| compound | symmetry | system | functional | remark | result |
|---|---|---|---|---|---|
| free pair of neutral nitrogen and barium atoms | - | for the lowest state found, signed by the polarity of the barium end | scalar-relativistic r2SCAN | - | dipole moment function μ(R) at R = 0.5 Å 1.56 D; dipole moment function μ(R) at R = 0.6 Å 1.43 D; dipole moment function μ(R) at R = 0.7 Å 1.55 D; dipole moment function μ(R) at R = 0.8 Å 1.29 D; dipole moment function μ(R) at R = 0.9 Å 1.36 D; dipole moment function μ(R) at R = 1 Å 2.33 D |
| solid Ir(nbd)(C5H5) | - | molecular crystal, space group C2/c, 8 formula units per primitive cell, hypothetical packing copied from the Co analogue, an ordered model of a disordered crystal | rev-vdW-DF2 | - | average Ir–C bond length 2.205 Å; shortest intermolecular d(C···H) 2.63 Å; shortest H···H contact between neighboring molecules 2.13 Å; shortest C···C contact between neighboring molecules 3.50 Å; shortest intermolecular d(Ir···C) 4.02 Å |
| pre-reaction complex of the gas-phase insertion RuCl2(CO)3 + SiH2 → Ru(SiH2Cl)Cl(CO)3 | - | spin singlet | ωB97X-D3(BJ) | - | Ru–Cl separation for the bond that undergoes scission in the reaction 2.43 Å; Mayer bond order of the Ru–Cl bond broken in the reaction 0.52; Ru–Si distance (bond formed in the reaction) 2.82 Å; Ru-Si MBO (bond formed on reaction) 0.29; Si–Cl distance (bond formed in the reaction) 2.23 Å; Si-Cl MBO (bond formed on reaction) 0.76 |
| tetragonal (P42/nmc) HfO2:Sc with Sc at a cation-site fraction of 6.25% and compensating V_O at an O-site fraction of 1.56% | - | coherent with the (001) plane of the polar phase at -3% biaxial strain, in its own most stable orientation, one SQS supercell (Hf30Sc2O63) | r2SCAN+rVV10 | not checked against measurements | short lattice constant of the pseudocubic cell 4.868 Å; intermediate edge length of the pseudocubic cell 5.067 Å; largest pseudocubic lattice parameter 5.199 Å |
| 2H-aluminum nitride | - | point defect Sn_Al, q = +1, defect density 1×10²⁰ cm⁻³, without phonon-carrier scattering, orientational average | HSE06 (partly with r2SCAN force constants) + T-matrix and Boltzmann transport | the same calculation in r2SCAN missed its lab check on dopants that give free carriers; the defect's scattering is probably a little low | decrease in the lattice contribution to the thermal conductivity at 300 K 60 %; additional thermal resistivity at 300 K 4.4 m K/kW |
| free pair of neutral silver and tantalum atoms | - | lowest-energy electronic solution found, classical scattering integral over the repulsive part of the pair potential, energy as E_CM | scalar-relativistic ωB97M-V | not checked against measurements | σ_MT(E = 100 eV) 5.07 Å²; σ_MT(E = 300 eV) 3.34 Å²; σ_MT(E = 1000 eV) 1.97 Å²; σ_MT(E = 3000 eV) 1.12 Å² |
| a-Si3N4 surface bearing 4.3 NH2 groups and 4.3 NH groups per nm² | - | Mo(CO)6 adsorbed on a full inhibitor layer of methanesulfonic acid (bound by MeSO3H + NH2* → CH3SO3* + NH3; 3.4 per nm²), less one molecule per cell,, supercell area of 1.16 nm² | ωB97M-V//r2SCAN+rVV10 | not checked against measurements; one patch of a glass that a learned potential made; the slab has a lower form | E_ads of the molecule (negative = bound) -0.76 eV |
| InGaZnO4 | P2/m | P on O's site, with its cations ordered, on the O site with 2 Ga + 2 Zn neighbours at a mean 2.03 Å, net spin 1 μB at charge +2 and 0 μB at charge +1 | DD-r2SCAN | one charge is never the lowest (negative U) | mass-weighted displacement ΔQ between charge states +2 and +1 3.33 amu^½ Å; largest single-atom relaxation between charge states +2 and +1 0.15 Å |
| amorphous In_1Sn_1O_x | - | - | TASK | a learned potential made the glass; not checked against measurements; this method's gaps are too narrow, to judge by measurements on In-Ga-Zn oxides; larger cells give narrower gaps | calculated E_g including tail states 1.91 eV |
| diamond cubic silicon | Fd-3m, no. 227 | point defect Tl_Si, charge 0, spin 1/2, about C3v symmetry, nucleus: Si with 4 Si at 2.35 to 2.36 Å, 6.14 Å from the atom with the most spin, mean of 3 alike | PBEsol on HSE06 geometries | probably depends on the cell's size; the isotropic part lacks core polarization | ²⁹Si a_iso -3.19 MHz; b(²⁹Si) (A∥ = a + 2b) -2.83 MHz |
| wurtzite gallium nitride | - | In_Ga-V_N, total spin moment of 0 μB in the +3 charge state and 1 μB in the +2 charge state | HISS | such values missed their lab check | FWHM at 0 K of the luminescence from electron capture by a centre of charge +3 0.40 eV |
| a free-standing (-111) film of 5 cation layers cut from monoclinic (P21/c) ZrO2 | - | with 1 HF taken up on each face per 44 Å² cell | r2SCAN+rVV10 | not checked against measurements | average M–OH bond length for surface OH coordinated to 2 cations 2.19 Å; average net charge from Bader analysis of surface OH attached to 2 metal centers -0.69 e |
| amorphous Al2O3 surface bearing 7.2 OH groups per nm² | - | reaction O-H* + MoO2Cl2 → O-MoO2Cl* + HCl at a full inhibitor layer of 1-octanethiol (bound by OctSH + OH* → C8H17S* + H2O; 4.5 per nm²), less one molecule per cell,, supercell area of 1.11 nm² | r2SCAN+rVV10 | one patch of a glass that a learned potential made; the slab has a lower form | QTAIM charge of the reacting H atom at the transition state 0.62 e; QTAIM charge of the reacting Mo atom at the transition state 2.65 e; QTAIM charge of the reacting Cl atom at the transition state -0.71 e |
| quartz (silica) | P3_221, no. 154 | point defect V_O, lowest-energy structure taken separately for each charge | r²SCAN | not checked against measurements | relaxation volume ΔV_rel of the +2 charge state, Fermi energy at the valence band edge -3.3 Å³; ΔV_rel (q = +2, E_F = E_C) 26.5 Å³; strain derivative of the defect formation energy, dE_f/dε, for biaxial tension in the (001) plane, q = +2, E_F at the VBM 26 meV/%; strain derivative of the defect formation energy for uniaxial stress along [100] (tensile strain positive), charge state +2, E_F at the VBM, minimum over defect orientations -22 meV/%; max. dE_f/dε over orientations (uniaxial stress ∥ [100], tensile ε > 0, q = +2, E_F = E_VBM) 37 meV/% |
| pristine W(110) | - | triethylaluminium adsorbed, supercell area of 1.13 nm² | r2SCAN+rVV10 | a lower, reacted state exists | minimum Al(molecule)–W(surface) distance 2.63 Å; minimum C(molecule)–W(surface) distance 2.44 Å; maximum Al-C bond elongation upon adsorption 10 %; net charge of the adsorbed molecule by Bader charge analysis 0.04 e |
| bare Rh(111) surface | - | surface Rh atom (bonded to H and 9 Rh; 0.1 Å above the adsorbate-free surface's top heavy atom) beside intact adsorbed SiMe3(NHSiMe3), surface coverage 1.01 nm⁻² | RPBE ΔSCF on r2SCAN+rVV10 geometries | its lab check passed, but had no case like this; at best metastable, as a reacted form is lower | Rh 3d5/2 binding energy (referenced to the Fermi level, calibrated to one measured line) 306.86 eV; Rh 3d5/2 BE shift from the substrate signal -0.36 eV |
| the reaction CH3OH* → CH3O* + H* on Ni(111) | - | - | r2SCAN+rVV10//rev-vdW-DF2 | the same calculation in rev-vdW-DF2 missed its lab check | E_TS − E_IS, with the adsorbed reactant as initial state 0.88 eV; E_TS relative to the gas-phase reactant 0.13 eV |
| imidazole adsorbed on bare β-Mo2N(001) | - | intact molecule, surface coverage 0.69 nm^-2 | vdW-DF2 | the surface is metastable, as it has a lower form | min. d(N–Mo), adsorbate N to surface Mo 2.21 Å |
| Me3Ga adsorbed on adsorbate-free Pd(111) | - | coverage 0.95 per nm², reacted: split into GaCH3 (on Pd) and 2 × CH3 (on Pd), 2 Ga-C bonds opened | r2SCAN+rVV10 | - | min. d(Ga–Pd), adsorbate Ga to surface Pd 2.40 Å; min. d(C–Pd), adsorbate C to surface Pd 2.03 Å |
| pristine Mo(110) | - | reaction HfCp2Cl2 → C10H9Cl2Hf* + H* (by C-H scission; HfCp2Cl2 = dichlorobis(cyclopentadienyl)hafnium), supercell area of 1.12 nm² | RPBE//r2SCAN+rVV10 | r2SCAN+rVV10 missed its lab check on barriers; from a constrained structure, not a true saddle | transition-state energy relative to the separated reactants 0.25 eV |
| the reaction SiH2Cl2* → SiHCl2* + H* on Si-terminated C54-TiSi2(111) precovered with 10.3 Cl per nm² | - | 1.36 nm² cell | harmonic transition-state theory on RPBE//rev-vdW-DF2 | the surface itself rearranges; the layer rearranges into a lower form than its reference; an adsorbed state may be short-lived; the layer has a lower arrangement that the search missed; counts from the reactant's rearranged layer; the top may be too high, as its layer is in a higher form than the reactant's; may include a further rebuilding of the surface; the reactant is unbound in this method, so this means little | log10 of the rate constant of the forward reaction in s⁻¹ at 200 °C -12.8; log10 of the rate constant of the forward reaction in s⁻¹ at 300 °C -8.5; log10 of the rate constant of the forward reaction in s⁻¹ at 400 °C -5.5 |
| HfSiO4 | I41/amd | interstitial Al | r2SCAN with HSE06 band edges | a lower state may be missing; the guest may have taken a host atom's site; the host's gap may be too narrow; the carriers probably lie mostly on the host's atoms | (+/−) defect level above the top of the valence band 5.58 eV; (+/−) defect level below the bottom of the conduction band 1.66 eV |
| Ga vacancy with added 2 H near the interface of amorphous Al2O3 on amorphous InGa3Zn2O8 | - | distance from interface 1 into the amorphous InGa3Zn2O8: 2.2 Å | r²SCAN | one site in one model; includes a wider rearrangement of the stack; not checked against measurements | E_B (positive = exothermic binding) from 2 atomic H, same charge +1 on both sides of the reaction 8.88 eV; E_B (positive = exothermic binding) from 2 atomic H, same charge 0 on both sides of the reaction 7.74 eV; E_B (positive = exothermic binding) from 2 atomic H, same charge -1 on both sides of the reaction 8.96 eV; total binding energy with respect to 2 isolated H atoms (positive = stable), Fermi level at the a-InGa3Zn2O8 valence band edge 9.23 eV |
| gas-phase ionizing electron–GeOI2 collision yielding I + GeOI⁺ + 2e with the ion in a rearranged structure | - | - | CCSD(T)//ωB97X-D3(BJ) | not checked against measurements | thermochemical onset at 0 K 10.20 eV |
| the aqueous cleavage of the Ge-O bond of Ge(OH)3-OSiH3 (a cluster model of SiGe's oxide) by acid hydrolysis with H3O⁺ | - | 3 further explicit waters, etchant at 1 mol/L, associative path | ωB97M-V/C-PCM//B3LYP-D4 | this method missed its lab check; probably too high, as the hydronium must stay beside the bond | G_rel of the reactant complex (RC) at 25 °C, with the infinitely separated reactants set to zero 28.6 kJ/mol; Gibbs free energy of the first transition state (Ge-O bond formation) relative to the separated reactants at 25 °C 53.0 kJ/mol; free-energy difference at 25 °C (first intermediate, an adduct, minus separated reactants) 52.6 kJ/mol; ΔG(IM2) relative to isolated reactants (adduct, T = 25 °C) 59.5 kJ/mol; Gibbs free energy of TS3 (Ge-O bond cleavage and H transfer) relative to the separated reactants at 25 °C 60.5 kJ/mol; ΔG of the product complex vs. separated reactants (25 °C) 60.0 kJ/mol |
| amorphous Al2O3 on (-201) β-Ga2O3 | - | added F atom (bonded to 3 Ga at 1.95 to 2.19 Å; 1.1 Å into the β-Ga2O3 from the interface) at an O vacancy with added F (charge +1; 1.1 Å into the β-Ga2O3 from the interface) in a stack | PBEsol ΔSCF on HSE06 geometries | atoms' shifts narrowly missed their lab check; one small model of the interface; the glass has partly ordered | core-level F 1s binding energy (from the valence band maximum of β-Ga2O3, calibrated to one measured line) 684.91 eV |
| H⁺ release from aqueous [Sn(H2PO4)(H2O)4]⁺ with elimination of H2O to form dissolved [Sn(HPO4)(H2O)3] | - | ligand, in any protonation state: phosphate | r2SCAN-D4/SMD//B3LYP-D4 with no outer waters and a literature proton hydration energy | the same calculation in ωB97M-V/SMD missed its lab check; the method's mean absolute error on like measurements is 4.0 log units | acid ionization constant (pK_a) at 25 °C -0.7 |
| a-Ga2O3 | - | Ga atom (neighbours O at 1.87, 1.90 and 1.90 Å; H at 1.72 Å; nearest metal Ga at 2.89 Å; 1.57 Å from the defect) at an O vacancy holding one H (charge 0; as H on metal; the missing O was bonded to 3 Ga; nearest metals Ga at 1.6 Å, Ga at 2.0 Å, Ga at 2.1 Å, Ga at 3.3 Å and Ga at 3.4 Å) | HSE06 on r2SCAN geometries | a learned potential made the glass; this form is never the stable one in HSE06 | N_s↑ − N_s↓ in the atom's PAW sphere 0.030 electrons; l = 1 projected spin population in the atom's PAW augmentation sphere 0.031 electrons; d-projected spin population within the atomic PAW sphere 0.016 electrons |
| gaseous SiCl2⁻ | - | doublet, anion of: silicon dichloride | ωB97X-D3(BJ) | - | harmonic frequency 1 of 3 (lowest to highest) 162 1/cm; harmonic frequency 2 of 3 (lowest to highest) 378 1/cm; harmonic frequency 3 of 3 (lowest to highest) 415 1/cm |
| removal of NCO from gaseous MgCl(NCO) to leave MgCl | - | - | ωB97M-V//ωB97X-D3(BJ) | not checked against measurements | bond dissociation energy D_0 4.75 eV |
| gas-phase protolysis Pt(MeCp)(CH3)3 + CH3CH(CH3)OH → Pt(CH3CH(CH3)O)(MeCp)(CH3)2 + CH4 | - | - | ωB97M-V//ωB97X-D3(BJ) | - | Eckart tunnelling correction κ for the highest-energy TS at 100 °C 4.6; Eckart tunnelling correction κ for the highest-energy TS at 200 °C 2.3; Eckart tunnelling correction κ for the highest-energy TS at 300 °C 1.7; Eckart tunnelling correction κ for the highest-energy TS at 400 °C 1.5 |
| bare Al(110) following fluorine adsorption, 8.9 × 10¹⁴ cm⁻² F added | - | reaction F(g) → F(surface), cell area 0.90 nm² | r2SCAN+rVV10 | this method missed its lab check; a rebuilt layer, which a real surface needn't reach | mean energy change of the reaction on going from zero to this coverage -5.65 eV |